crystal & method & result \\
\hline
P42/nmc ZrO2(101) on Fm-3m Li2Se(111) & r2SCAN+rVV10 with HSE06 band edges & hole barrier from ZrO$_{2}$ into Li$_{2}$Se -2.46 eV; electron barrier from Li$_{2}$Se into ZrO$_{2}$ -0.446 eV \\
calcium orthogermanate (010) [Pnma]/dicalcium silicate (010) [Pnma] interface, coincidence cell 2 & r2SCAN+rVV10 with HSE06 band edges & hole barrier from Ca$_{2}$GeO$_{4}$ into Ca$_{2}$SiO$_{4}$ -0.0908 eV; electron barrier from Ca$_{2}$SiO$_{4}$ into Ca$_{2}$GeO$_{4}$ -0.568 eV \\